aqueous conversion of [Zn(OH)(H2O)5]⁺ (octahedral, singlet) to [Zn(OH)(H2O)3]⁺ (tetrahedral, singlet), balanced with H2O(l) by r²SCAN-D4/SMD//B3LYP-D4 with no outer waters (remark: not checked against measurements) -> standard Gibbs energy change at 25 °C 8.0 kJ/mol
aqueous oxidation of the Si-H bond of Si(OSiH3)3-H (a cluster model of silicon's native oxide) by HO2⁻, 3 more waters included explicitly, 1 mol dm⁻³ etchant, oxidation proceeds stepwise by LC-ωPBE-D3(BJ)/SMD//B3LYP-D4 (remark: this method missed its lab check) -> Gibbs energy barrier at 25 °C (largest rise from the reactants or any minimum reached first) 87.9 kJ/mol, log10 of the Eyring rate per bond in s⁻¹ (25 °C, 1 mol/L of etchant) -2.6
Hf2CoP (space group P21/m), r2SCAN structure, axes b < a < c by LAK -> mean Fermi velocity 3.92 ×10⁵ m/s
Mo + Ir system (two neutral atoms in free space), lowest-energy state found, separate α and β spatial orbitals by scalar-relativistic CCSD(T) (remark: unlike r2SCAN's) -> net number of unpaired spins (0.45 Å apart) 5
amorphous InGaZnO4 generated with a cooling rate of 3 K/ps, O atom (bonded to 3 In and 1 Zn; 3.40 Å from the defect) at interstitial H (charge -1; as a hydroxyl; nearest metals Ga at 2.4 Å, Zn at 2.5 Å, Zn at 2.9 Å, Zn at 2.9 Å and Ga at 3.1 Å) by DFT (r2SCAN) (remark: such values missed their lab check; a learned potential made the glass; metals trap two of the electrons, and in HSE06 such forms are almost never as stable as charge +1) -> quadrupole coupling C_Q of ¹⁷O 2.72 MHz, field-gradient asymmetry η 0.54
α-Ge, Pb_Ge center, N_defect = 1E+20 cm-3, zero defect charge by HSE06 (partly with r²SCAN force constants) + T-matrix and Boltzmann transport (remark: the same calculation in r2SCAN missed its lab check) -> lattice thermal conductivity at 300 K (with only the defect's mass change) 41.8 W/(m K), lattice thermal conductivity at 300 K (with only the defect's force-constant change) 56.7 W/(m K)
gas-phase TS connecting the reactants WF6 and Si(OCH3)(OSiH3)3 with the products W(CH3O)F5 and SiF(OSiH3)3, singlet path; second reactant: a molecular model of a methoxy group; surface modeled: silica by ωB97X-D3(BJ) -> Si-F distance (forming bond) 1.85 Å, Si-F Mayer bond order (forming bond) 0.53
intermediate of the gas-phase addition Ta((CH3)3CN)(N(CH3)2)3 + BH3 → TaH(BH2NC(CH3)3)(N(CH3)2)3, singlet, with both the reactant and the product bonds by ωB97X-D3(BJ) -> entropy at 298 K and 1 bar relative to the separated reactants -161.9 J/(mol K), Ta-B distance (additional bond between the two reactants) 2.55 Å, Ta-B Mayer bond order (additional bond between the two reactants) 0.23, total Hirshfeld charge on the first reactant's atoms 0.32 e
zinc and molybdenum co-doped zinc blende AlN, 6.25 at.% Zn and 2.08 at.% Mo on the cation sublattice, zero stress, one Al44Zn3MoN48 special quasirandom structure (SQS) by HSE06 on r²SCAN+rVV10 geometries (remark: not checked against measurements) -> highest filled level relative to the wurtzite phase's (aligned at the anions) 0.01 eV, lowest empty level relative to the wurtzite phase's (aligned at the anions) 0.31 eV
Si(100) (2×1) reconstructed surface with every dimer atom capped by one H, bis(cyclopentadienyl)ruthenium adsorbed, 1.18 nm² periodic slab model by transition-state theory on ωB97M-V//r²SCAN+rVV10 (remark: not checked against measurements) -> Arrhenius activation energy of molecular desorption (250 °C) 0.56 eV, log10 of the rate constant of molecular desorption in s⁻¹ (150 °C) 9.6, log10 of the rate constant of molecular desorption in s⁻¹ (250 °C) 10.9, log10 of the rate constant of molecular desorption in s⁻¹ (350 °C) 11.7, log10 of the rate constant of molecular desorption in s⁻¹ (450 °C) 12.3
gaseous Al(CH3CH(CH2)CH3)3, 10 Pa in N2 diluent (100 Pa) by r²SCAN-D4//PBE0-D3(BJ) (remark: not checked against measurements) -> log10 of the equilibrium fraction of formula units that are monomers (100 °C) 0.0, log10 of the equilibrium fraction of formula units that are monomers (200 °C) 0.0, log10 of the equilibrium fraction of formula units that are monomers (300 °C) 0.0, log10 of the equilibrium fraction of formula units that are monomers (400 °C) 0.0
alpha-quartz SiO2 (space group #154), V_O–V_Si center, spin-polarized, total moment 1 μB at charge state -1 and 0 μB at charge state -2 by HISS (remark: it has rearranged away from the named sites; such values missed their lab check) -> emission width at 0 K (electron capture at charge -1) 0.67 eV
zinc-blende BAs, Sb_As center, neutral charge state by r²SCAN + T-matrix and Boltzmann transport (remark: this method missed its lab check) -> threshold defect concentration (lowering the lattice thermal conductivity at 300 K by 10%) 9.3e+17 cm⁻³, threshold defect concentration (lowering the lattice thermal conductivity at 300 K by 50%) 1e+19 cm⁻³
an isolated pair of neutral Ga and Rb atoms, lowest electronic state found, relative to the separate atoms by scalar-relativistic MP2 (remark: not checked against measurements) -> interaction energy (1.5 Å apart) 20.32 eV, interaction energy (1.6 Å apart) 14.41 eV, interaction energy (1.8 Å apart) 7.458 eV, interaction energy (2 Å apart) 3.886 eV, interaction energy (2.2 Å apart) 1.926 eV, interaction energy (2.4 Å apart) 0.838 eV
clean (111)-oriented platinum surface, one impact of a neutral 14.3 eV Xe atom, polar angle of incidence 45°, impact parameters of 0.70 Å and 1.57 Å with respect to two first-layer Pt atoms, surface temperature 0 K, depth counted downward from the top host atom by r²SCAN molecular dynamics (remark: one trajectory, not a mean) -> distance from the projectile to its nearest atom (at 1.3 fs) 4.44 Å, distance from the projectile to its nearest atom (at 16.5 fs) 3.89 Å, distance from the projectile to its nearest atom (at 30.6 fs) 3.41 Å, distance from the projectile to its nearest atom (at 44.8 fs) 3.01 Å, distance from the projectile to its nearest atom (at 59 fs) 2.71 Å, distance from the projectile to its nearest atom (at 73.8 fs) 2.45 Å
a-TiO2 (4.1 OH/nm²), reaction [C4H10O3P]* + Ru(tmm)(CO)3 → [C4H10O3P]Ru(tmm)(CO)2* + CO (Ru(tmm)(CO)3 = tricarbonyl(trimethylenemethane)ruthenium) at a full inhibitor layer of butylphosphonic acid (bound by BuPO3H2 + OH* → PC4H10O3* + H2O; 3.4 per nm²), less one molecule per cell,, 1.46 nm² supercell, gas pressure 10 Pa by transition-state theory on optB88-vdW//r²SCAN+rVV10 (remark: not checked against measurements; a lower path may exist; a spectator ligand has slipped on or left its metal; from a constrained structure, not a true saddle; one patch of a glass that a learned potential made; the constraint may raise the top; the reference layer relaxed to a lower form; the true top may be higher; with estimated vibrations) -> log10 of the net rate per site in s⁻¹, ignoring competing reactions (150 °C) -14.6, log10 of the net rate per site in s⁻¹, ignoring competing reactions (250 °C) -12.0, log10 of the net rate per site in s⁻¹, ignoring competing reactions (350 °C) -10.2
clean (111)B surface of GaAs with 2×2 reconstruction, neutral C atom on As's site, 1.66 nm² simulation cell by r²SCAN+rVV10 -> mean length of the C atom's bonds to the host (in an adatom's place) 1.92 Å, mean length of the C atom's bonds to the host (in the top atomic layer (a site that bears an adatom)) 2.03 Å, mean length of the C atom's bonds to the host (in the top atomic layer (a threefold site)) 1.98 Å, mean length of the C atom's bonds to the host (in the third atomic layer) 2.01 Å, mean length of the C atom's bonds to the host (in the fifth atomic layer) 2.04 Å
a-HfO2 (6.7 OH/nm²), (2,4-dimethylpentadienyl)(ethylcyclopentadienyl)ruthenium adsorbed, 1.19 nm² periodic slab model by transition-state theory on HSE06-D3(BJ)//r²SCAN+rVV10 (remark: not checked against measurements; one patch of a glass that a learned potential made) -> Arrhenius activation energy of molecular desorption (250 °C) 1.51 eV, log10 of the rate constant of molecular desorption in s⁻¹ (150 °C) 0.0, log10 of the rate constant of molecular desorption in s⁻¹ (250 °C) 3.5, log10 of the rate constant of molecular desorption in s⁻¹ (350 °C) 5.8, log10 of the rate constant of molecular desorption in s⁻¹ (450 °C) 7.5
rutile-type TiO2–ZrO2 superlattice with (100) interfaces, 1 and 1 cation planes in turn, stress-free, space group Cmc21, the ideal rutile cell's axes by r²SCAN+rVV10 (remark: not checked against measurements; the cell is polar, so this may be a frozen ferroelectric's response; undoped rutile TiO2 comes out much too soft) -> ionic polarization from formal charges 22.5 μC/cm²
amorphous In-Zn oxide (In:Zn = 1:3), Zn atom (bonded to 4 O; 3.90 Å from the defect) at interstitial H (charge +1; as a hydroxyl; nearest metals Zn at 2.3 Å, In at 2.7 Å, Zn at 2.7 Å, Zn at 2.8 Å and In at 2.8 Å) by HSE06 on r²SCAN geometries (remark: such values missed their lab check; a learned potential made the glass) -> quadrupole coupling C_Q of ⁶⁷Zn -16.9 MHz
amorphous indium gallium zinc oxide with an atomic ratio of In:Ga:Zn = 1:1:2, Ga atom (neighbours O at 1.79, 1.84, 1.92 and 1.95 Å; nearest metal Zn at 2.73 Å; 2.45 Å from the defect) at interstitial H (charge +1; as a hydroxyl; nearest metals Ga at 2.5 Å, Zn at 2.6 Å, Zn at 2.6 Å, Ga at 2.7 Å and In at 2.7 Å) by HSE06 on r²SCAN geometries (remark: such values missed their lab check; a learned potential made the glass) -> quadrupole coupling C_Q of ⁷¹Ga -28.9 MHz, field-gradient asymmetry η 0.77
amorphous Ga-Zn mixed oxide with a molar Ga-to-Zn ratio of 1:5, O atom (bonded to 4 Zn; 3.54 Å from the defect) at interstitial H (charge -1; as H on metal; nearest metals Zn at 1.6 Å, Zn at 1.7 Å, Zn at 3.2 Å, Zn at 3.2 Å and Zn at 3.2 Å) by DFT (r2SCAN) (remark: not checked against measurements; a learned potential made the glass; usually not the lowest form at this charge; without the cell's charged background, about 0.2 eV higher per unit of positive charge; with the core hole its sign may differ) -> initial-state O 1s binding-energy shift (relative to its element's mean in the defect-free film) -0.19 eV, initial-state O 1s binding-energy shift (relative to the same atom without the defect) 0.01 eV
an O vacancy near the interface of amorphous HfO2 on amorphous InGaZnO4, 0.5 Å into the amorphous InGaZnO4 from interface 2, total charge 0, reaction: the O vacancy + H2 → 2 H on its cations by HISS (remark: one path at one site in one model; the H2 is bound to the site; not checked against measurements) -> energy of the transition state relative to the neutral site alone and H2 in the gas 1.34 eV, energy of the final state relative to the neutral site alone and H2 in the gas 0.40 eV
amorphous indium gallium zinc oxide with an atomic ratio of In:Ga:Zn = 10:1:1, O atom (of a hydroxyl; neighbours In at 2.13 Å (which has 6 O), In at 2.25 Å (6 O), In at 2.34 Å (6 O); H at 1.008 Å; 1.01 Å from the defect) at interstitial H (charge +1; as a hydroxyl; nearest metals Zn at 2.2 Å, In at 2.6 Å, In at 2.7 Å, In at 2.8 Å and In at 2.9 Å) by r²SCAN ΔSCF (remark: a learned potential made the glass; without the cell's charged background, about 0.2 eV higher per unit of positive charge) -> core-level O 1s binding-energy shift (relative to its element's mean in the defect-free film) 1.47 eV
interstitial carbon within the layer of free-standing single-layer 2H-MoSe2 by hybrid DFT (HSE06) (remark: the same atoms are lower as another defect; not checked against measurements) -> formation energy when neutral (from graphite) 3.87 eV
F on O's site in a stack of amorphous SiO2 between W(110) electrodes with 1.8 more O per nm², 9.6 Å from the electrode's outer plane at interface 1, in the amorphous SiO2, at a site bonded to 2 Si, 8.8×10¹³ per cm² by LAK (remark: one site in one model; the defect moves or rebonds away from this site; not checked against measurements) -> formation energy at the electrode's Fermi level (against F2 molecules and O2 molecules) 1.90 eV
pristine AlN (10-10) facet, surface Al atom (bonded to 3 N, and to O of the adsorbate; 0.1 Å below the adsorbate-free surface's top heavy atom) beside intact adsorbed EtOH, at a coverage of 1.08/nm² by r²SCAN on r²SCAN+rVV10 geometries (remark: at best metastable, as a reacted form is lower) -> Bader charge of Al (ground state) 2.41 e, Bader charge of Al (with the core hole, counting its charge) 2.73 e
HNMe2 adsorbed on bare hexagonal La2O3(0001), coverage 0.83 per nm², intact by rev-vdW-DF2//r²SCAN+rVV10 -> adsorption energy (negative if bound) -0.80 eV
gas-phase reaction PEt3 → PHEt2 + C2H4 by CCSD(T)//PBE0-D3(BJ) (remark: not checked against measurements) -> reaction enthalpy at 298 K 111.6 kJ/mol
Rh(C2H4) adsorbed on RhAl(110) exposing both Al and Rh atoms by rev-vdW-DF2 (remark: this method missed its lab check) -> formation energy (against Rh(s), CH4(g) and H2(g)) 2.00 eV
amorphous Si3N4 with 4.3 NH2 and 4.3 NH per nm², reaction N-H* + Ru(EtCp)2 → N-Ru(EtCp)* + EtCpH (Ru(EtCp)2 = bis(ethylcyclopentadienyl)ruthenium) at a full inhibitor layer of CF3COOH (bound by CF3COOH + NH2* → C2O2F3* + NH3; 3.4 per nm²), less one molecule per cell,, 1.16 nm² cell by HSE06-D3(BJ)//r²SCAN+rVV10 (remark: not checked against measurements; its edge-sharing tetrahedra may be unusually reactive; one patch of a glass that a learned potential made; the slab has a lower form) -> transition-state energy (relative to the separated reactants) 2.49 eV, activation barrier (from the adsorbed state) 3.30 eV, shift of the transition-state energy by the inhibitor (inhibited less uninhibited surface, each at its best site) 0.81 eV, reaction energy (from the separated reactants to the adsorbed products) 1.77 eV, reaction energy (from the separated reactants to the separated products) 2.61 eV
reaction Al(CH3CH(CH2)CH3)2(N(CH3)2)* → Al(CH3CH(CH2)CH3)2* + N(CH3)2* on Al/Sc-terminated Al3Sc(111) by harmonic transition-state theory on optB88-vdW//rev-vdW-DF2 (remark: the same calculation in rev-vdW-DF2 missed its lab check on barriers) -> log10 of the forward rate constant in s⁻¹ (200 °C) 5.8, log10 of the forward rate constant in s⁻¹ (300 °C) 7.1, log10 of the forward rate constant in s⁻¹ (400 °C) 8.0, log10 of the backward rate constant in s⁻¹ (300 °C, per site at unit coverages) 7.5, log10 of the reaction probability per collision from the gas (300 °C) 0.0